compound	space group	theory	Eu²⁺ emission bandwidth at 300 K [meV]
monoclinic CaLu2HfO6	#7	a calculation of Eu²⁺'s light (r2SCAN+U ΔSCF and a learned potential's force constants)	573
rhombohedral Li4CaO3	#166	a calculation of Eu²⁺'s light (r2SCAN+U ΔSCF and a learned potential's force constants)	255
triclinic Li4Ca3Si2N6	#2	a calculation of Eu²⁺'s light (r2SCAN+U ΔSCF and a learned potential's force constants)	237